Computed values

According to harmonic transition-state theory on rev-vdW-DF2, SiCl2I2* → SiClI2* + Cl* on Si-terminated HfSi(210) (b < c < a) (remark: this method missed its lab check on barriers; it probably has a faster way to split) has a log10 of the reverse rate constant in s⁻¹ at 300 °C, per site at unit coverages of 1.0 and a log10 of the fraction of gas-phase collisions with the surface that lead to reaction at 300 °C of 0.0.
According to transition-state theory on HSE06-D3(BJ)//r2SCAN+rVV10 with a ωB97M-V cluster correction, the reaction O-H* + ZnMe2 → O-ZnMe* + CH4 (first ligand exchange) on low-cristobalite SiO2(101) carrying 4.9 single (Q³) SiOH groups per 100 Å² (in-plane supercell area of 1.63 nm²) (remark: r2SCAN+rVV10 missed its lab check on barriers) has a decadic logarithm of the unimolecular rate constant (s⁻¹) for reaction of the adsorbed complex at 300 °C of 6.6 and a decadic logarithm of the unimolecular rate constant (s⁻¹) for reaction of the adsorbed complex at 400 °C of 7.5.